First-principles data

DFT-HSE06 run on regular Si-Si bond with added 2 F near the interface of SiO2 on Si0.75Ge0.25(001) strained to Si, 1.6 angstroms inside the Si0.75Ge0.25 from interface 1 (remark: one site in one model; shallow levels aren't counted; its depth differs with its charge) finished: stable charge across the gap of Si0.75Ge0.25 = 0.00 e